r2SCAN predicts that Ta<sub>3</sub>Pb (space group I-42m) has a compression modulus of 150 GPa.
PBEsol gives Nb16AgAu (space group C2/m) a compression modulus of 185 GPa.
MACE-MPA-0 (machine-learned potential) gives HfMn3Zn8 (space group P3m1) a compression modulus of 84 GPa.
PBEsol gives bismuth antimonate (BiSbO<sub>4</sub>) (space group Cmmm) a compression modulus of 155 GPa.
PET-OMat-S (machine-learned potential) predicts that Sc<sub>2</sub>SbBi (space group R-3m) has a compression modulus of 60 GPa.
HSE06 gives InAsS<sub>3</sub>Se (space group P1) a compression modulus of 16 GPa.
PBEsol gives Au4Cu3Hg (space group I4/mmm) a compression modulus of 156 GPa.
PET-MAD-S 1.6 (machine-learned potential) predicts that TiLi (space group P4/nmm) has a compression modulus of 32 GPa.
r2SCAN predicts that CsAlTe2 (space group C2/c) has a compression modulus of 11 GPa.
PET-MAD-S 1.6 (machine-learned potential) predicts that In<sub>3</sub>Te<sub>2</sub> (space group R-3m) has a compression modulus of 31 GPa.
SevenNet-l3i5 (machine-learned potential) gives TaNb<sub>6</sub>Co<sub>6</sub> (space group R-3m) a compression modulus of 214 GPa.
PET-OMat-S (machine-learned potential) predicts that Fe<sub>2</sub>Ni<sub>12</sub>GaGe (space group I4/mmm) has a compression modulus of 183 GPa.